Calculated properties

formula, space group, theory, remark, heat of formation [eV atom⁻¹], experiment
Al2NP, No. 31, DFT (r2SCAN), -, -0.92, -
BaNi2As2, No. 12, DFT (r2SCAN), -, -0.76, -
B4NP2As, No. 160, DFT (r2SCAN), -, -0.17, -
MgAg2SnSe4, No. 121, DFT (LDA), doubtful: it includes the strain energy of another functional's geometry, -0.41, -
LaTaSbO, No. 129, DFT-PBEsol, -, -1.70, -
In2Ga3Sb3As2, No. 160, rev-vdW-DF2, -, -0.13, -
Ni2Si, P4/nmm, DFT (r2SCAN), -, -0.47, "Ni2Si (δ, orthorhombic, Pnma): formation enthalpy = -33.6 kcal/mol"
SnPbSeTe, No. 25, DFT-PBEsol, -, -0.37, -
TaTiN2, Cmc21, r2SCAN+SOC, -, -1.45, -
Ca3MoO6, No. 12, DFT (r2SCAN), -, -2.93, -
Mg3ZrRh4, No. 123, r2SCAN+rVV10, -, -0.69, -
ScGaO3, R-3, DFT-PBEsol, -, -2.74, -
TiTa2NbC4, No. 123, DFT-PBEsol, -, -0.77, -
Ti2TaSn, No. 225, DFT (r2SCAN), -, -0.22, -
Ba2Ag5BiSe3S3, No. 8, PET-MAD-S 1.6+D3(BJ) (machine-learned potential), -, -0.90, -
Mg2PbSiP4, No. 82, DFT-PBEsol, -, -0.25, -